{"formula": "Zn2MgO3", "sg": "Cm", "case": "nitrogen-for-oxygen substitution (N(O)) (site 3 of 6), 1 in 18", "xc": "GGA-PBE", "lattice constant a [Å]": 11.95, "lattice constant b [Å]": 3.309, "lattice constant c [Å]": 7.710, "mean distance from the doped site to its 4 nearest neighbours [Å]": 2.004, "change in volume per atom [%]": 0.197}
{"formula": "NiFe4(100) surface", "sg": "C2/m", "case": "5.7 Å film", "xc": "GGA-PBEsol", "mean distance to the nearest neighbour [Å]": 2.374, "distance between the film's outermost nuclei [Å]": 4.676, "shortest distance between two atoms [Å]": 2.338}